Calculated properties

NaO<sub>3</sub>RbTi [C2/c, No. 15] | r²SCAN | magnetic moment per atom 0.00 Bohr magnetons per atom